| compound | symmetry | system | functional | remark | result |
|---|---|---|---|---|---|
| adsorbate-free Ag(111) surface | - | ordered monolayer of the thiol C12H26S (R-SH → RS* + ½ H2, R = dodecyl), 3.97 molecules per nm², 2 per cell | r2SCAN+rVV10 on rev-vdW-DF2 geometries | not checked against measurements; without the metal adatoms that real thiolates bind | energy of reaction per attached molecule starting from the unfunctionalised substrate and the gas (negative if downhill) -1.82 eV |
| SiF2_ad → SiF_ad + F_ad on IrSi (011) (Si-terminated, axes b < a < c) | - | - | RPBE//rev-vdW-DF2 | not checked against measurements | ΔE_rxn (species adsorbed separately) -0.02 eV |
| α-quartz SiO2 | P3221 | C on O's site next to interstitial H, charge 0, spin 1/2, about C1 symmetry, nucleus: Si with 3 O at 1.61 to 1.62 Å and 1 C at 1.80 Å, 1.8 Å from the atom with the most spin, mean of 2 alike | PBEsol on HSE06 geometries | - | site spin magnetisation (Voronoi-cell integration) 0.021 electrons |
| Si(110), with one H on each top Si atom | - | etch step (*Si)(*SiH)2SiH + Cl2(g) → (*Si)(*SiH)2SiCl + HCl(g) (Cl2 replacing H), 1.25 nm² cell | r2SCAN+rVV10 | not checked against measurements | overall reaction energy (isolated reactants to isolated products) -2.76 eV |